Computed values

HISS predicts that a Si dangling bond (three O back bonds) near the SiO2/Si(001) interface (model 3) (3.6 Å into the amorphous SiO2 from interface 2, total charge +1, reaction: Si-H + H on an anion → bare Si + H2) (remark: one path at one site in one model; the same calculation in HSE06 missed its lab check) has an energy of the reaction's starting structure, taking an isolated uncharged dangling bond plus free H2 plus a hole at the silicon valence-band top as zero of -0.97 eV, a ΔETS relative to a lone neutral dangling bond, H2 gas and a hole at Ev of Si of -0.12 eV and an energy of the reaction end point, taking the isolated charge-neutral dangling bond plus H2(g) plus a hole at the silicon VBM as zero of -0.55 eV.